First-principles data

With DFT-r2SCAN, we obtain for Hf substituting for Cu in CuAlTe2 [I-42d] (1 in 10) (remark: doubtful: the moment doesn't fit the electron count, so bands are partly filled on this k-mesh) a net spin moment of the cell of 2.79 μB and a largest spin moment on one atom of 1.057 μB.
With r²SCAN+SOC, we obtain for AgAuIn<sub>2</sub>Te<sub>8</sub> [#2] (remark: doubtful: it includes the strain energy of another functional's geometry) a formation energy of -0.14 eV/atom.
Calculations on ZrTiAs<sub>2</sub> [#160] with DFT-r2SCAN yield a calculated band gap of 0.00 eV.
Calculations on a substitutional Cr impurity at the Ti site (CrTi) in rock salt TiC (1 out of 16) with DFT-PBEsol yield a substitution energy of 2.20 eV.
With r²SCAN+rVV10+SOC, we obtain for the neutral Ta vacancy (Vac<sub>Ta</sub>) (site 2 of 2) in VTaNbC<sub>3</sub> [#156] (48-atom supercell) a density of states within about 0.4 eV of the Fermi level of 0.356 states/eV per atom.
Calculations on β-In<sub>2</sub>S<sub>3</sub> with vdW-DF2 (remark: doubtful: it includes the strain energy of another functional's geometry) yield a formation energy of -0.70 eV/atom. In experiments on it, the formation enthalpy is -356 kJ/mol.
Calculations on TiAlCu3 [R3m] with GAM yield a density of states within about 0.4 eV of the Fermi level of 0.719 states/eV per atom, a spin polarisation near the Fermi level of 6.15 % and a largest spin moment on one atom of 0.109 μB.
Calculations on Ta5VFeIr [Pmm2] with DFT-HSE06 yield a calculated band gap of 0.00 eV.
With DFT-PBEsol, we obtain for the (010) surface plane of Ge<sub>3</sub>SiC<sub>4</sub> [#8] (9.8 Å thick film) a surface energy of 0.93 J/m2.
Calculations on the (100) surface plane of SrCoSi [#129] (3.9 Å thick film) with DFT-HSE06 yield a work function of 3.91 eV.
With DFT-r2SCAN, we obtain for a substitutional Au impurity at the Ta site (AuTa) in C40 TaSi<sub>2</sub> (11.1% Au substitution) a lattice constant a of 4.759 Å, a lattice constant c of 6.644 Å, a mean distance from the doped site to its 10 nearest neighbours of 2.772 Å and a change in volume per atom of 0.694 %.
Calculations on the (010) surface plane of La<sub>2</sub>CoAg [#11] (6.7 Å thick film) with DFT-r2SCAN yield a mean distance to the nearest neighbour of 2.501 Å, a distance between the film's outermost nuclei of 4.740 Å and a shortest distance between two atoms of 2.140 Å.